Computed values

Within DFT (r2SCAN), Si2Ti [Fddd] (C54 phase, lattice parameters b < a < c, loaded normal to the (010) planes, cell laterally clamped) (remark: past the first instability in r2SCAN) is found to have a d(Ti–Si) of the most stretched bond at tensile strain ε = 18% of 3.139 Å, a d(Ti–Si) of the most stretched bond at tensile strain ε = 19.4% of 3.173 Å, a d(Ti–Si) of the most stretched bond at tensile strain ε = 21% of 3.212 Å and a d(Ti–Si) of the most stretched bond at tensile strain ε = 24% of 3.285 Å.